At the DFT-r2SCAN level, SrCdHf2O6 (Cmcm) shows a total magnetic moment per atom of 0.00 Bohr magnetons per atom.
At the r²SCAN+rVV10 level, NiSn2Te3 (P63/mmc) shows a mass density of 6.31 g/cm^3, an energy relative to the most stable decomposition products of 54 meV atom⁻¹ and a DOS at EF of 0.48 per eV per atom.